P segregated at the fcc Cu Σ5 (310)[001] symmetric tilt GB, solute coverage 1.24 atoms/nm² by PBEsol (remark: the same calculation in r2SCAN missed its lab check) → segregation energy from its most stable site in bulk Cu (negative if bound) (most stable site) -0.71 eV
Ru(cymene)(chd) adsorbed on Ru(0001) precovered with 10.1 H per nm², 1.59 nm² cell, chd: 1,3-cyclohexadiene, cymene: p-cymene by RPBE//rev-vdW-DF2 (remark: the same calculation in rev-vdW-DF2 missed its lab check on clean surfaces; the search may have missed a lower arrangement of the layer) → adsorption energy (negative if bound) 1.50 eV, change in adsorption energy from the clean surface (positive if weaker) 0.47 eV